Zr2Sb [P4/nmm, No. 129] / r2SCAN meta-GGA / unit-cell parameter a 4.092 angstrom / c-axis lattice parameter 8.115 angstrom / ρ 7.436 g cm⁻³ / avg. NN distance r_NN 2.926 angstrom / mean nearest-neighbour (NN) distance of zirconium for a coordination number of 5 2.949 angstrom
AgAl3 [Cmcm, No. 63] / r²SCAN+rVV10 / V/N 16 Å^3/atom